formula, symmetry, theory, hole effective mass in the ab plane [m₀], effective mass of holes in the c direction [m₀]
Al2Se2S, I41md, r2SCAN+rVV10, 0.46, 8.3